Computed values

Q: What does r2SCAN+rVV10 give for germanium-antimony-tellurium glass (17 at.% Ge, 48 at.% Sb and 35 at.% Te) (remark: a learned potential made the glass)?
A: The harmonic heat capacity (500 K) is 0.214 J/(g K) and the harmonic heat capacity (600 K) is 0.215 J/(g K).